Task: estimate the r²SCAN result for MgPt5 [Cmmm].
Answer: ρ_calc 18.20 g cm⁻³, average nearest-neighbor distance 2.746 Å, lattice parameter a 3.933 Å, b-axis length 11.93 Å, lattice parameter c 3.888 Å and average Pt-site bond length (12 nearest neighbors) 2.783 Å

Task: estimate the r²SCAN result for CaLaBiTe [R3m].
Answer: ρ_calc 6.087 g cm⁻³, average nearest-neighbor distance 3.252 Å, lattice parameter a 4.654 Å, lattice parameter c 22.50 Å and average Bi-site bond length (6 nearest neighbors) 3.240 Å

Task: estimate the PBEsol result for MgY₃O [Pm3̄m].
Answer: ρ_calc 4.672 g cm⁻³, average nearest-neighbor distance 2.587 Å, lattice parameter a 4.779 Å and average Y-site bond length (2 nearest neighbors) 2.389 Å

Task: estimate the r²SCAN result for HgZn₂S₃ [Imm2].
Answer: ρ_calc 5.513 g cm⁻³, average nearest-neighbor distance 2.367 Å, lattice parameter a 3.902 Å, b-axis length 11.79 Å, lattice parameter c 5.601 Å and average S-site bond length (4 nearest neighbors) 2.412 Å

Q: What does r²SCAN give for SrMgPd₆ [P4/mmm]?
A: The ρ_calc is 9.216 g cm⁻³, the average nearest-neighbor distance is 2.783 Å, the lattice parameter a is 4.095 Å, the lattice parameter c is 8.062 Å and the average Sr-site bond length (12 nearest neighbors) is 2.970 Å.

Task: estimate the HSE06 result for In2SSe2 [Cm].
Answer: ρ_calc 4.729 g cm⁻³, average nearest-neighbor distance 2.489 Å and average distance from In to its 4 nearest neighbors 2.576 Å

Q: What does PBEsol give for Y2Se3 [P21/m]?
A: The ρ_calc is 4.863 g cm⁻³, the average nearest-neighbor distance is 2.782 Å, the lattice parameter a is 7.059 Å, the b-axis length is 4.079 Å, the lattice parameter c is 9.836 Å and the β (conventional cell) is 90.51 degrees.
Experiment gives Y2Se3 (Fddd) a density of 5.13 g/cm³.

Q: What does r²SCAN give for ordered SnSe₀.₂₅Te₀.₇₅ [R3̄m]?
A: The ρ_calc is 6.279 g cm⁻³, the average nearest-neighbor distance is 3.124 Å, the lattice parameter a is 4.445 Å, the lattice parameter c is 43.42 Å and the average Sn-site bond length (6 nearest neighbors) is 3.141 Å.

Q: What does r2SCAN+rVV10 give for GeIBr [Pmn2₁]?
A: The ρ_calc is 4.554 g cm⁻³, the average nearest-neighbor distance is 2.632 Å, the lattice parameter a is 4.138 Å, the b-axis length is 7.177 Å, the lattice parameter c is 6.861 Å and the average distance from the I site to its first coordination shell is 2.859 Å.

Q: What does r²SCAN give for Na2ZnOTe [P4/mmm]?
A: The ρ_calc is 4.714 g cm⁻³, the average nearest-neighbor distance is 2.365 Å, the lattice parameter a is 4.757 Å, the lattice parameter c is 3.970 Å and the average Zn-site bond length (2 nearest neighbors) is 1.985 Å.

Q: What does rVV10 give for ZnSbP [P3m1]?
A: The ρ_calc is 5.626 g cm⁻³, the average nearest-neighbor distance is 2.657 Å, the lattice parameter a is 3.839 Å, the lattice parameter c is 5.044 Å and the average Zn-site bond length (12 nearest neighbors) is 3.297 Å.

Q: What does r²SCAN give for TiInSn [Cmcm]?
A: The ρ_calc is 7.523 g cm⁻³, the average nearest-neighbor distance is 2.896 Å, the lattice parameter a is 4.071 Å, the b-axis length is 14.90 Å, the lattice parameter c is 4.097 Å and the average Ti-site bond length (12 nearest neighbors) is 3.098 Å.

Task: estimate the r²SCAN result for NbPt2 [Fd-3m].
Answer: ρ_calc 16.19 g cm⁻³, average nearest-neighbor distance 2.746 Å, lattice parameter a 7.345 Å and average Pt-site bond length (6 nearest neighbors) 2.597 Å

Task: estimate the r²SCAN result for Y3LuNi4Sb4 [P-43m].
Answer: ρ_calc 7.709 g cm⁻³, average nearest-neighbor distance 2.721 Å, lattice parameter a 6.305 Å, average distance from Y to its 4 nearest neighbors 2.739 Å and average distance from Lu to its 4 nearest neighbors 2.703 Å

Task: estimate the r²SCAN result for BaMgSn [P4/nmm].
Answer: ρ_calc 4.679 g cm⁻³, average nearest-neighbor distance 3.214 Å, lattice parameter a 4.934 Å, lattice parameter c 8.173 Å and average Mg-site bond length (4 nearest neighbors) 3.009 Å

Q: What does r²SCAN give for CuIn₂ [P4/nmm]?
A: The ρ_calc is 7.917 g cm⁻³, the average nearest-neighbor distance is 2.839 Å, the lattice parameter a is 3.198 Å, the lattice parameter c is 12.03 Å and the average Cu-site bond length (9 nearest neighbors) is 2.678 Å.

Task: estimate the r²SCAN result for D1a WNi₄.
Answer: ρ_calc 12.24 g cm⁻³, average nearest-neighbor distance 2.509 Å, lattice parameter a 5.683 Å, lattice parameter c 3.515 Å and average distance from Ni to its 12 nearest neighbors 2.523 Å
In experiments on it, a = 5.73, c = 3.553 Å (tetragonal b.c., ordered, X-ray diffraction).

Task: estimate the r²SCAN result for TaTiMo₂ [C2/m].
Answer: ρ_calc 10.72 g cm⁻³, average nearest-neighbor distance 2.710 Å, lattice parameter a 5.657 Å, b-axis length 8.757 Å, lattice parameter c 2.820 Å and β (conventional cell) 111.1 degrees

Task: estimate the r²SCAN result for Ta₃Ni [Pm3̄n].
Answer: ρ_calc 15.38 g cm⁻³, average nearest-neighbor distance 2.607 Å, lattice parameter a 5.065 Å and average Ta-site bond length (14 nearest neighbors) 2.943 Å

Task: estimate the r²SCAN result for RbIn₂ [Imma].
Answer: ρ_calc 5.137 g cm⁻³, average nearest-neighbor distance 3.254 Å, lattice parameter a 5.206 Å, b-axis length 9.095 Å and average Rb-site bond length (14 nearest neighbors) 3.855 Å

Task: estimate the r²SCAN result for ordered Ba₀.₅Sr₀.₅AgGa [P3̄m1].
Answer: ρ_calc 5.813 g cm⁻³, average nearest-neighbor distance 2.944 Å, lattice parameter a 4.639 Å, lattice parameter c 8.890 Å and average Ag-site bond length (3 nearest neighbors) 2.679 Å

Task: estimate the r²SCAN result for ordered In₀.₅Ga₀.₅Pd [Cmcm].
Answer: ρ_calc 10.24 g cm⁻³, average nearest-neighbor distance 2.635 Å, lattice parameter a 6.866 Å, b-axis length 8.811 Å, lattice parameter c 4.260 Å and average In-site bond length (14 nearest neighbors) 2.978 Å

Task: estimate the r²SCAN result for BaAg₂ [P6/mmm].
Answer: ρ_calc 6.558 g cm⁻³, lattice parameter a 4.850 Å, lattice parameter c 4.389 Å and average Ag-site bond length (3 nearest neighbors) 2.800 Å

Task: estimate the PBEsol result for LaCoCd₅ [P4/mmm].
Answer: ρ_calc 8.002 g cm⁻³, average nearest-neighbor distance 2.853 Å, lattice parameter a 4.602 Å, lattice parameter c 7.444 Å and average distance from the Cd site to its first coordination shell 2.996 Å